| Crystal | Space group | System | Theory | Remark | Result |
|---|---|---|---|---|---|
| the aqueous cleavage of the Ge-Ge bond of Ge(GeH3)(OH)2-GeH3 (a cluster model of germanium) by water | - | 2 further explicit waters, in pure water, direct path with no adduct | PBE0-D3(BJ)/SMD//B3LYP-D4 | this method missed its lab check | ΔG(separated reactants → reactant complex) at 25 °C 9.4 kJ/mol; first-step activation free energy measured from the separated reactants (Ge–O formation with Ge–Ge scission and H transfer, 25 °C) 141.3 kJ/mol; ΔG(separated reactants → intermediate) at 25 °C, with the bond cleaved and a new substituent on the central atom 126.9 kJ/mol; Gibbs free energy change from the separated reactants to the product complex at 25 °C 13.1 kJ/mol |
| ZnO | P63mc | Cu on Zn's site at the threading mixed (a+c) dislocation, Burgers vector 1/3⟨11-23⟩, line along [0001], glide plane (1-100), lowest core structure found, one defect per 10.4 Å of line | HSE06 on r2SCAN geometries | the same calculation in r2SCAN missed its lab check in Si; may not be converged with the cell's size | binding energy to the dislocation (positive = attractive) at a Fermi level 0.14 eV above the VBM 0.86 eV; binding energy to the dislocation (positive = attractive) at a Fermi level 2.45 eV above the VBM 0.86 eV |
| the reaction NH3* + I* → NH2* + HI* on Al-terminated NiAl(100) | - | - | RPBE//rev-vdW-DF2 | not checked against measurements | ΔEr (each adsorbed species calculated separately) 1.40 eV |
| baddeleyite (ZrO2) | - | Mg–N defect pair (Mg_Zr–N_O), charge 0, spin 1/2, on the O site with 3 Zr at a mean 2.09 Å, about C1 symmetry, nucleus: Zr with 6 O at 2.05 to 2.31 Å and 1 N at 2.26 Å, 2.26 Å from the atom with the most spin | PBEsol on HSE06 geometries | - | quadrupolar coupling constant of ⁹¹Zr -29.7 MHz; integrated spin magnetization in the atom's Voronoi volume 0.001 electrons |
| InAl3As4 | P-43m | Zr-for-In substitution (Zr_In), ordered alloy | DD-RSH-CAM | a lower state may be missing; this method missed its lab check on levels | zero-phonon line energy E_ZPL for capture of a hole by the defect with charge 0 1.45 eV; relaxation energy E_rel (hole capture, initial charge 0) 0.12 eV; Eem (radiative h⁺ capture, initial charge 0) 1.34 eV; PL band width W(300 K) for hole capture by the 0 state 0.18 eV |
| wurtzite GaN | P63mc | Fe on Ga's site next to Li on Ga's site, charge -2, Cs symmetry, local vibrational mode: the 7th highest of 9, in a phonon gap | r2SCAN | its lab check passed, but had no case like this | harmonic frequency 423 cm⁻¹; harmonic vibrational wavenumber after ⁷Li → ⁶Li substitution of the defect Li atom 432 cm⁻¹ |
| cubic SrTiO3 (Pm-3m) with Zr on 6.25% of the Ti sites (1.0×10²¹ cm⁻³) | - | periodic array of neutral dopants, at the undoped r2SCAN lattice, no spin-orbit coupling | TASK on r2SCAN geometries | not checked against measurements; forms that distort the whole host were lower | free carriers per dopant in the host bands 0.00 |
| parallel bilayer of GaSe-type InTe midway between AbbA BccB and AbbA CaaC stacking | - | stacking notation starts at the bottom, capitals mark anions | LDA | not checked against measurements | ΔE vs. AbbA BccB stacking 28.77 meV per unit cell; interlayer distance between facing atomic planes 3.279 Å |